Calculated properties

With r²SCAN+rVV10, we obtain for Cd(OH)Cl·H2O (space group Cm) a formation enthalpy of -1.18 eV/atom.
With HSE06 hybrid DFT, we obtain for W2Te3Se (space group P-1, no. 2) a calculated bandgap energy of 0.00 eV.
With r²SCAN+U, we obtain for NiMnTeO6 (space group P312) a net magnetization of 0.00 μB/atom.
With r²SCAN+U, we obtain for NbCrKF6 (space group I-4m2, no. 119) a density of 3.41 g cm⁻³ and an energy relative to competing phases of 169 meV per atom.
With r2SCAN meta-GGA, we obtain for Co2HgO4 (space group Fd-3m, no. 227) a shear elastic modulus of 51 GPa and a Young's modulus of 141 GPa.
Calculations on VZnLiO4 (space group Imma, no. 74) with r2SCAN meta-GGA yield a density of 4.42 g cm⁻³, an energy relative to competing phases of 20 meV per atom and a cohesive energy of 5.03 eV/atom. Experiment gives VZnLiO4 (spinel, Fd-3m) a density of 4.34 g/cm³ (high-pressure spinel form, X-ray density).
With r²SCAN+U, we obtain for Cr2O3F (space group Cc, no. 9) a density of 4.75 g cm⁻³, an energy relative to competing phases of 11 meV per atom and an electronic density of states at the Fermi level N(EF) of 0.23 per eV per atom.
With a test of r²SCAN+U's magnetic order (no splitting calculated), we obtain for BaLaFeTiO6 (space group F-43m) a mean AM spin splitting at the HSE06 level of 0.000 eV.